{"formula": "CuHgSI(010) surface", "sg": "Pna2₁, No. 33", "case": "8.3 Å slab", "xc": "GGA-PBEsol", "surface energy per unit area [J m⁻²]": 0.26}
{"formula": "IrZnGa4", "sg": "I4/mcm", "case": "neutral Ir vacancy, 24-atom cell", "xc": "HSEsol+SOC", "density of states N(E) averaged over approximately EF ± 0.4 eV [states/eV per atom]": 0.330}
{"formula": "Te₂Se", "sg": "R3m, No. 160", "case": "atomically thin sheet, layer count 1", "xc": "HSE06+D3(BJ)", "calculated VBM–CBM gap [eV]": 1.15}
{"formula": "Cd₄Zn₂S₃Te₃", "sg": "P1, No. 1", "case": "neutral Cd vacancy defect (site 3 of 4), 24-atom supercell, elemental reference states", "xc": "LDA", "remark": "doubtful: it includes the strain energy of another functional's geometry", "E_f [eV]": 2.85}
{"formula": "SnGe3Si", "sg": "Cm", "xc": "AM05", "density of states N(E) averaged over approximately EF ± 0.4 eV [states/eV per atom]": 0.070}
{"formula": "Ti3MoSi4", "sg": "Cmc21", "case": "Ge substituting for Si (site 3 of 3), 12.5% Ge", "xc": "GGA-PBEsol", "density of states N(E) averaged over approximately EF ± 0.4 eV [states/eV per atom]": 0.588}
{"formula": "In₂SeS", "sg": "Pmn2₁, No. 31", "case": "atomically thin sheet, 2-layer-thick film", "xc": "HSE06+D3", "mean NN distance [Å]": 2.550, "distance between the outermost atomic planes [Å]": 13.90, "average interlayer distance d [Å]": 8.502}
{"formula": "BaLaNi₂As₂", "sg": "P3̄m1, No. 164", "xc": "HSEsol", "density of states N(E) averaged over approximately EF ± 0.2 eV [states/eV per atom]": 0.261}